DFT results

rev-vdW-DF2 gives the ZrSSe-on-ZrS2 bilayer with the ZrSSe layer ordered S-Zr-Se upward, in the intermediate stacking midway between AbC AcB and AbC BaC (atomic planes listed from the bottom, A/B/C for anions, layers strained to share one in-plane unit cell) (remark: not checked against measurements; sensitive to the choice of valence shells) an energy relative to AbC AcB stacking of 11.24 meV per unit cell and an interlayer spacing between the facing atomic planes of 3.070 Å.
transition-state theory on PBEsol gives a single Rh adatom at a close-packed step on vicinal Nb(110) (remark: the same calculation in r2SCAN+rVV10 missed its lab check on barriers; the prefactor is assumed, and may be tenfold off) a rate per path of descending the step by exchange (25 °C) of 1200 s⁻¹, a rate per path of descending the step by exchange (100 °C) of 83000 s⁻¹, a rate per path of descending the step by exchange (250 °C) of 1e+07 s⁻¹ and a rate per path of descending the step by exchange (400 °C) of 1.4e+08 s⁻¹.
r²SCAN on HSE06 geometries predicts that a pair made of tungsten on the hafnium site and strontium on the hafnium site in baddeleyite-type hafnia (charge +1, spin 1/2, about C1 symmetry, nucleus: Hf with 7 O at 2.01 to 2.49 Å, 2.03 Å from the atom with the most spin) (remark: this charge is never the stable one) has a net spin on the atom (in its Voronoi cell) of -0.014 electrons.
HISS gives nitrogen vacancy (V_N) in the vicinity of the Si3N4/GaN(1-100) interface (4.4 Å into the GaN from interface 2, site bonded to 4 Ga) (remark: one site in one model; shallow levels aren't counted) a stable charge with the Fermi level at the VBM of GaN of 1 e and a stable charge with the Fermi level at the CBM of GaN of -1 e.
DFT (PBEsol) predicts that the Σ = 5 (310) symmetric tilt boundary about [001] in fcc copper decorated with substitutional tungsten (GB area per W atom 0.20 nm², pulled perpendicular to the GB at 0 K with Poisson contraction suppressed, GBs spaced 12 Å apart in a 40-site bicrystal of minimum transverse size 3.6 Å) (remark: not checked against measurements; usually a few % past an instability) has an ideal tensile strength (the highest normal stress) of 23.5 GPa.
rev-vdW-DF2 predicts that the reaction Ir(EtCp)(cod)(g) + 13/12 HCHO(g) → Ir(s) + 13/6 cyclo[C(CHCH3)CHCHCHCH](g) + 11/12 CH4(g) + 13/12 H2O(g) (cod: 1,5-cyclooctadiene) (remark: this method missed its lab check, putting depositions too far uphill) has an electronic reaction energy of 0.01 eV, a reaction free energy with each gas at 1 bar (200 °C) of -2.05 eV, a reaction free energy with each gas at 1 bar (300 °C) of -2.45 eV and a reaction free energy with each gas at 1 bar (400 °C) of -2.85 eV.
PBEsol on HSE06 geometries predicts that a pair made of a missing oxygen atom and niobium on the zirconium site in m-zirconium dioxide (charge -1, spin 1, on the O site with 4 Zr at a mean 2.21 Å, about C1 symmetry, nucleus: Zr with 6 O at 2.01 to 2.32 Å, 3.3 Å from the atom with the most spin) (remark: hardly checked against measurements for such a metal; the isotropic part lacks core polarization) has an axial ⁹¹Zr hyperfine coupling b (A∥ = a + 2b) of 1.17 MHz.
PBEsol on HSE06 geometries gives a pair made of a missing gallium atom and boron on the gallium site in ZB gallium(III) arsenide (charge -1, spin 1, about Cs symmetry, nucleus: As with 4 Ga at 2.45 to 2.48 Å, 4.07 Å from the atom with the most spin, mean of 2 alike) (remark: the isotropic part lacks core polarization; in a test radical the isotropic part was over 25% off the all-electron value) an isotropic ⁷⁵As hyperfine coupling a of 6.65 MHz and an axial ⁷⁵As hyperfine coupling b (A∥ = a + 2b) of 7.74 MHz.
PBEsol on r²SCAN+rVV10 geometries gives a short-circuited TaN(111)/HfO2(001)/TaN(111) capacitor with a polar Pca2_1 film and N-terminated electrodes (8-cation-layer film, NaCl-type TaN coherently strained to it, single domain, atomically abrupt interfaces, cubic fluorite as the polarization reference) (remark: the same calculation in HSE06 missed its lab check; an electrode reconstructed) an electron barrier (interface that the polarization points away from) of 1.32 eV, an electron barrier (interface that the polarization points toward) of 3.24 eV and a hole barrier (interface that the polarization points toward) of 1.25 eV.
HSE06 ΔSCF on r²SCAN+rVV10 geometries gives a C atom (in C3H9Si; bonded to 3 H and Si; one of 3 alike) of reacted SiMe3Cl (split into C3H9Si (on O) and Cl (on Al)) on clean (1-102) face of Al2O3 in the alpha phase (surface coverage 0.82 nm⁻²) (remark: its lab check passed, but had no case like this; other products may be lower) a core-level C 1s binding energy (from the vacuum level of the adsorbate-free surface, calibrated to one measured line) of 289.55 eV.
DD-PBE0 on HSE06 geometries predicts that a pair made of germanium on the lanthanum site and germanium on the lanthanum site in A-lanthana (charge -1, spin 1/2, about C1 symmetry, nucleus: O with 1 Ge at 1.82 Å and 3 La at 2.55 to 2.63 Å, 1.82 Å from the atom with the most spin) (remark: this charge is never the stable one) has an isotropic ¹⁷O hyperfine coupling a of -44.9 MHz, an axial ¹⁷O hyperfine coupling b (A∥ = a + 2b) of -15.4 MHz, a quadrupole coupling eQVzz/h of ¹⁷O of -4.92 MHz and a net spin on the atom (in its Voronoi cell) of 0.093 electrons.
r2SCAN meta-GGA gives a Ga atom (bonded to 4 O at 1.82 to 1.93 Å) in amorphous In-Ga-Zn oxide (In:Ga:Zn = 1:3:6) (defect-free, quenched sample 7) (remark: such values missed their lab check; a learned potential made the glass) a quadrupole coupling C_Q of ⁷¹Ga of 20.3 MHz and a field-gradient asymmetry η of 0.55.
r²SCAN+rVV10 gives the band of the antisymmetric C-H stretch of CH3 bonded to Al (2 modes per cell) at the reacting site before the step Cl* + AlMe2* → AlMe2Cl (earlier: AlMe2Cl monomer dissociates at its bond to Cl) on bare rhodium (111) substrate (simulation cell of 1.0 nm²) a mean length of the stretching bonds of 1.094 Å and a Cartesian force constant between the bond's two atoms (along the bond) of 30.1 eV/Å².
r2SCAN meta-GGA predicts that an O atom (bonded to 3 In; 2.95 Å from the defect) at interstitial H (charge -1; as H on metal; nearest metals Ga at 1.8 Å, In at 1.9 Å, In at 3.0 Å, In at 3.6 Å and In at 3.7 Å) in amorphous In-Ga oxide (In:Ga = 1:1) (remark: not checked against measurements; a learned potential made the glass; usually not the lowest form at this charge; includes a lasting rearrangement of the glass; without the cell's charged background, about 0.2 eV higher per unit of positive charge; with the core hole its sign may differ) has an initial-state O 1s binding-energy shift (relative to its element's mean in the defect-free film) of -0.72 eV and an initial-state O 1s binding-energy shift (relative to the same atom without the defect) of -0.30 eV.
r²SCAN+rVV10 on r²SCAN geometries gives an Ag atom inserted into amorphous HfO2 (q = +2 e, Fermi level in mid-gap, arithmetic mean over the global-minimum sites of the cells) (remark: not checked against measurements; a learned potential made the glass; charge or spin leaves the guest in some cells; the glass settled further in some cells) a solution energy (against bulk Ag) of 3.09 eV and a solution energy (against a free Ag atom) of -0.08 eV.
DFT (PBEsol) gives the band of the bend of OH bonded to Si (mixed with the motion of the slab's own bonds; Si-O stretch of OH bonded to Si; 2 modes per cell) at the reacting site before the step O-HfCl3* + H2O2 → O-HfCl2(OOH)* + HCl (earlier: HfCl4 binds at O-H and loses Cl as HCl) on OH-terminated α-cristobalite SiO2(101) with 4.9 single Si-OH groups per nm² (simulation cell of 1.6 nm²) (remark: not checked against measurements; less sure, as it couples to atoms that were held; rough, from few k-points) an infrared intensity (per cell, summed over both in-plane directions) of 390 km/mol.